DFT results

PBEsol run on intermetallic BaZnInGa2 (#44) finished: calculated band-gap energy = 0.00 eV
GW (G₀W₀@r2SCAN) run on Br2Cl2LiMnNa (#6) finished: calculated band-gap energy = 5.70 eV
rVV10 run on HfS2TaTe2 (#156), As-for-S substitution (next to 3 Ta), 1 in 8 finished: DOS near E_F (about ±0.4 eV) = 0.467 states/eV per atom
MACE-MPA-0+D3(BJ) (machine-learned potential) run on Cd6Se3Te4Zn (#1), neutral Te interstitial, 28-atom cell, from the pure elements finished: defect formation energy = 1.72 eV
PBEsol+DMFT run on Heusler Co2GeMn finished: maximum dynamically screened moment of a d shell in the paramagnetic state = 3.367 μ_B, maximum instantaneous local moment of a d shell = 3.553 μ_B
PBEsol+DMFT run on copper niobium oxide (Cu3Nb2O8) (#2) (remark: not the ground state) finished: maximum instantaneous local moment of a d shell = 0.978 μ_B
PBEsol run on neodymium dioxide (#12), (010) facet, 4.0 Å film finished: EA = 2.89 eV
MACE-MPA-0 (machine-learned potential) run on intermetallic Zr2AgAl (#139), (100) facet, 6.4 Å film finished: E_surf = 1.53 J/m^2
PBEsol run on ordered Sr0.5Ca0.5BiO3 (#146) finished: volume = 15.3 Å³/atom
r2SCAN run on Au6Bi2Ge (#164), (0001) facet, 17.4 Å film (remark: doubtful: it includes the strain energy of another functional's geometry) finished: E_surf = 0.65 J/m^2
PET-MAD-S 1.6 (machine-learned potential) run on vanadium molybdenum silicide (V2MoSi) (#40) finished: bulk modulus B = 217 GPa
rev-vdW-DF2 run on O3-NaTiS2 (R-3m), neutral H interstitial, 28-atom cell finished: DOS near E_F (about ±0.4 eV) = 0.541 states/eV per atom
AM05 run on Al8C2S7O (Cm) (remark: doubtful: it includes the strain energy of another functional's geometry) finished: Al4CO4–Al4CS4 mixing energy (Cmc21 endmembers as reference) = 66.88 meV/atom
HISS run on Pb7S5Se2 (#2), (100) facet, 8.2 Å film finished: calculated minimum vertical band gap = 1.937 eV
HSE06 run on titanium vanadium oxide (TiVO4) (#51), (001) facet, 9.4 Å film (remark: doubtful: it includes the strain energy of another functional's geometry) finished: E_surf = 1.59 J/m^2
HSE06 run on Bi2Ti4O11 (C2/m), Cd substituting for Bi, 1 in 6 finished: calculated largest eigenvalue gap in the neighborhood of the Fermi level = 3.397 eV, calculated energy of the lowest unoccupied state relative to the highest occupied state = 0.000 eV [measured: undoped Bi2Ti4O11 (monoclinic, C2/c): optical gap 3.24 eV (powder, UV-Vis diffuse reflectance)]